Computed values

We ran r2SCAN on Y4Pt3Cu intermetallic in Pmm2, No. 25 and found that its ε2^inter(3 eV) is 11 and its ε2^inter(5 eV) is 7.4.
We ran r2SCAN+rVV10 on cesium zinc thallium antimonide (CsZn2TlSb2) in P-3m1, No. 164 and found that its enthalpy of formation is -0.27 eV atom⁻¹.
When zirconium cobalt germanide (Zr2Co3Ge2) in R3m, No. 160 is calculated with r2SCAN, the largest sphere-integrated spin magnetic moment is 1.34 μB.
We ran r2SCAN on yttrium iron platinum silicide (Y2FePt3Si4) in P-4m2, No. 115 and found that its bulk modulus B is 144 GPa.